Computed values

At the HSE06 level, the Mo_{C} defect in diamond (carbon) (charge -1, spin 1/2, about D2d symmetry, nucleus: C with 4 C at 1.52 to 1.55 Å, 3.93 Å from the atom with the most spin, mean of 4 alike) shows a carbon-13 contact hyperfine coupling of 4.02 MHz, an anisotropic ¹³C HFC A_aniso (A∥ = A_iso + 2A_aniso) of 0.69 MHz, a ∫(ρ↑ − ρ↓) dV over the atom's Voronoi cell of 0.004 electrons, a PAW-sphere s spin population of the atom of 0.001 electrons and a spin-up minus spin-down p occupation in the atom's PAW sphere of 0.002 electrons.

According to r²SCAN on HSE06 geometries, Rh on Si's site in 3C-SiC (F-43m) (3C polytype, charge -1, spin 1, about Cs symmetry, nucleus: C with 4 Si at 1.87 to 1.89 Å, 4.78 Å from the atom with the most spin, mean of 4 alike) (remark: the ground state is unsure; in a test radical the isotropic part was over 25% off the all-electron value) has a carbon-13 contact hyperfine coupling of 13.8 MHz and an anisotropic ¹³C HFC A_aniso (A∥ = A_iso + 2A_aniso) of 0.84 MHz.